Q: What does LAK on r2SCAN geometries give for a Ga atom (bonded to 4 O; 2.48 Å from the defect) at interstitial H (charge -1; as a hydroxyl; nearest metals Zn at 2.4 Å, Ga at 2.5 Å, Ga at 2.5 Å, In at 2.7 Å and Zn at 3.2 Å) in amorphous InGaZnO4 (remark: such values missed their lab check; a learned potential made the glass; metals trap two of the electrons, and in HSE06 such forms are almost never as stable as charge +1; includes a lasting rearrangement of the glass)?
A: The ⁷¹Ga NMR quadrupolar coupling parameter C_Q is 26.2 MHz.